Simulation summary

Calculations on Zn at the Ir(111)/TiN(111) coincidence interface with N-terminated TiN (one solute atom per 1.02 nm², matched at 16:13 surface cells, rotated by 13.9°, TiN strained by 0.8% and 0.8%) with RPBE (remark: not checked against measurements; an idealized interface, with no sites tried inside the TiN) yield an E_seg,min (from a bulk Ir substitutional site, negative if bound) of -0.70 eV.
With RPBE, we obtain for W at the Ir(111)‖3C-SiC(111) coincidence interface, SiC being Si-terminated (one solute atom per 0.77 nm², matched at 4:3 surface cells, rotated by 30°, SiC strained by 1.9% and 1.9%) (remark: not checked against measurements; an idealized interface, with no sites tried inside the SiC) an E_seg,min (from a bulk Ir substitutional site, negative if bound) of -0.06 eV.
With r2SCAN meta-GGA, we obtain for Mg at the Σ5 (310)[001] symmetric tilt grain boundary in fcc Ir (substituting for Ir 2.3 Å from the boundary plane, one solute atom per 0.94 nm²) (remark: this method missed its lab check) a solute segregation energy, referenced to a substitutional site in bulk Ir (negative values favour segregation) of 0.00 eV.
With RPBE, we obtain for Ta at the coincidence interface of Ir(111) with Ta-terminated WC-type TaN(0001) (one solute atom per 1.02 nm², matched at 16:13 surface cells, rotated by 13.9°, TaN strained by 2.7% and 2.7%) (remark: not checked against measurements; an idealized interface, with no sites tried inside the TaN) an E_seg,min (from a bulk Ir substitutional site, negative if bound) of 0.11 eV.
Calculations on zirconium at the coincidence-lattice interface of iridium (111) with the oxygen-terminated (0001) face of α-quartz SiO2 (substituting on the most open Ir site, one solute atom per 0.83 nm², matched at 13:4 surface cells, rotated by 13.9°, SiO2 strained by -0.4% and -0.4%) with r2SCAN meta-GGA (remark: not checked against measurements; an idealized interface, with no sites tried inside the SiO2; the partner has distorted; may depend strongly on the coverage; the solute relaxes over 1 Å off that site) yield a solute segregation energy, referenced to a substitutional site in bulk Ir (negative values favour segregation) of -2.55 eV.